* orthorhombic Cr19Lu5C6 in Cmmm: DFT (PBE) V/N 13 Å^3/atom